Simulation summary

GGA-PBEsol run on Y5Ru4Ga (No. 123) finished: calculated VBM–CBM gap = 0.00 eV
HSE03 run on Pd5Cu4 (No. 139) finished: electronic DOS in a window of about ±0.2 eV centered on the Fermi energy = 0.397 states/eV per atom
SevenNet-l3i5 (machine-learned potential) run on HgAl2Ga2Sb4Te (Pm) finished: volume per atom = 31.2 A^3/atom
HSEsol run on Rb2PdP2 (No. 63), (100) surface plane, film 6.5 angstroms in thickness finished: EA = 0.67 eV
r²SCAN run on YTi2Al4 (No. 139), (100) surface plane, film 6.8 angstroms in thickness finished: calculated VBM–CBM gap = 0.00 eV
GGA-PBEsol run on Ba6GaSb2 (No. 189) finished: electronic DOS in a window of about ±0.4 eV centered on the Fermi energy = 0.982 states/eV per atom
r2SCAN+D4+SOC run on rock salt LuS finished: electronic DOS in a window of about ±0.4 eV centered on the Fermi energy = 0.377 states/eV per atom
PET-MAD-S 1.6 (machine-learned potential) run on Ta3W (No. 166) finished: ΔEf = -0.03 eV per atom